First-principles data

[r²SCAN+rVV10 on rescaled rev-vdW-DF2 geometries] Nb_Ni in the outermost plane of the ferromagnetic Ni(111) surface (remark: the same calculation in rev-vdW-DF2 missed its lab check on pure metals): substitution energy ΔE_sub (Nb source: solid Nb, Ni sink: bulk ferromagnetic Ni) = -0.21 eV, segregation energy relative to the equivalent site 4.0 Å below the surface (negative if this site is favored) = 0.09 eV
[RPBE on r²SCAN geometries] substitutional Ti on the W site in amorphous Ta₄₀W₃₅Si₂₅, mean across local environments, one per site (remark: not checked against measurements; a learned potential made the glass; only 2 sites gave a value): substitutional energy with respect to bulk titanium and bulk tungsten = -0.66 eV
[rev-vdW-DF2] palladium replacing one tantalum atom 0.9 Å below the nitrogen-terminated (101̄1) face of ε-phase TaN (remark: this method missed its lab check on pure metals; a host atom moved far off its site): substitution energy E_sub (Pd on the Ta site, elemental solid reference states) = 2.05 eV, segregation energy relative to the equivalent site 3.3 Å below the surface (negative if this site is favored) = -1.56 eV
[rev-vdW-DF2] Ir_Pd in Pd(111) (site depth 4.5 Å) (remark: this method missed its lab check on pure metals): substitution energy E_sub (Ir on the Pd site, elemental solid reference states) = 0.36 eV
[BEEF-vdW on rescaled rev-vdW-DF2 geometries] H_Mo in Mo(100) (site depth 1.4 Å), H at the vacancy edge, cost of creating the vacancy included (remark: the same calculation in rev-vdW-DF2 missed its lab check on pure metals; metastable, as a structure with a displaced host atom lies over 1 eV lower): replacement energy of Mo by H, with ½ H₂(g) as the H source and solid Mo as the Mo reservoir = 1.50 eV, segregation energy relative to the equivalent site 4.6 Å below the surface (negative if this site is favored) = -1.62 eV
[PBEsol on r²SCAN geometries] substitutional Nb on the Ni site in amorphous Ni₅₅W₄₅, mean across local environments, one per site (remark: not checked against measurements; a learned potential made the glass): substitutional energy with respect to bulk niobium and bulk nickel = 0.53 eV
[rev-vdW-DF2] Sc_Al in the topmost plane of θ-CuAl₂(001) (Al termination) (remark: this method missed its lab check on pure metals; run without spin, though it may be magnetic): substitution energy E_sub (Sc on the Al site, elemental solid reference states) = -0.67 eV, segregation energy relative to the equivalent site 4.7 Å below the surface (negative if this site is favored) = 0.12 eV
[BEEF-vdW on rescaled rev-vdW-DF2 geometries] Ag in place of one Ru atom 2.3 Å below the Ru(10-11) surface (remark: the same calculation in rev-vdW-DF2 missed its lab check on pure metals): substitution energy E_sub (Ag on the Ru site, elemental solid reference states) = 2.23 eV, segregation energy relative to the equivalent site 4.4 Å below the surface (negative if this site is favored) = 0.37 eV
[RPBE on r²SCAN geometries] Au on Ru's site in amorphous Ru50Zr50, mean over sites (remark: not checked against measurements; a learned potential made the glass): substitutional energy with respect to bulk gold and bulk ruthenium = -0.34 eV
[rev-vdW-DF2] one rhodium atom incorporated in gamma-phase TiAl at the aluminum lattice site 5.5 Å below the (110) surface terminated by aluminum, Miller indices refer to the four-atom cell (remark: this method missed its lab check on pure metals): substitution energy E_sub (Rh on the Al site, elemental solid reference states) = -0.59 eV
[BEEF-vdW on rescaled rev-vdW-DF2 geometries] single Sc-for-Si substitution in the top atomic plane of the Mo/Si-terminated tetragonal MoSi₂(110) slab (remark: the same calculation in rev-vdW-DF2 missed its lab check on pure metals): substitution energy E_sub (Sc on the Si site, elemental solid reference states) = -0.41 eV, segregation energy relative to the equivalent site 4.5 Å below the surface (negative if this site is favored) = -1.59 eV
[DFT-r2SCAN] substitutional Na on the Zr site in amorphous Zr₄₁Si₁₁N₄₈, mean across local environments, one per site (remark: not checked against measurements; a learned potential made the glass): substitutional energy with respect to bulk sodium and bulk zirconium = 2.55 eV